1. LiSbS2 (Pna21): r²SCAN+rVV10 electron band mass 0.39 m_0
2. indium selenoiodide (Pnma): a calculation of effective masses (r²SCAN on HSE06+D3's structure, without spin-orbit coupling) average effective mass of holes 1.01 m_0, m*_DOS,e 0.21 m_0, minimum directional electron effective mass 0.22 m_0, effective electron mass m_n* in the direction of largest mass 0.24 m_0, energy separation to the next conduction band at the CBM 0.48 eV, m*_DOS,h 2.75 m_0
3. CdI2 (R-3m): HSE calculated bandgap 3.26 eV; vs experiment: CdI2 (phase not stated): band gap = 3.48 eV
4. CrNbN2 (P63/mmc): r²SCAN formation energy from the elements -1.09 eV/atom
5. Mg2Pt2SnSb (R3m): r²SCAN V/N 20.8 A^3/atom
6. cesium auride (Pm-3m): evGW0 from PBE minimum direct band gap (evGW0) 2.92 eV
7. potassium cyanate (Pnma): GGA-PBEsol calculated bandgap 4.49 eV
8. tetragonal rhenium dioxide: r²SCAN largest atomic magnetic moment 0.52 Bohr magnetons, net magnetization 0.00 T, unsigned degree of spin polarisation at E_F 0.0 %, energy advantage of parallel spin alignment over the best alternative arrangement -25 meV per magnetic atom
9. gallium oxyhydroxide (R3m): r²SCAN+D4 net magnetization 0.00 μB per atom
10. Cu2WS4 (P-42m): r²SCAN+D4, averaged at 300 K average effective mass of holes 1.23 m_0
11. LiBePdBr5 (Cm): HSE calculated bandgap 1.68 eV
12. LiZrPtTl (F-43m): HSE06, on the structure from r²SCAN+rVV10, of the electrons alone, at long wavelengths n (HSE06) 4.124, birefringence at the HSE06 level 0.000
13. BaSbO3 (Fm-3m): r²SCAN largest principal effective mass of holes 0.62 m_0, energy separation between the highest and second-highest valence bands at the VBM k-point 2.73 eV, minimum energy separation to the next conduction band for states near the CBM 3.05 eV, smallest energy separation to the next band among states near the valence band maximum 2.23 eV, absolute CBM offset between spin channels 0.00 eV, splitting between the spin-up and spin-down valence band maxima 0.00 eV
14. LaOsIrSi2 (I-4m2): r²SCAN+rVV10 formation energy from the elements -0.96 eV/atom
15. Mn3Pd3Si2As (P-62m): r²SCAN calculated bandgap 0.00 eV
16. KTlSb2Te4 (R-3m): r²SCAN+rVV10 lowest optical phonon frequency 30 cm⁻¹, frequency of the highest optical mode at the Γ point (LO–TO splitting included) 165 cm⁻¹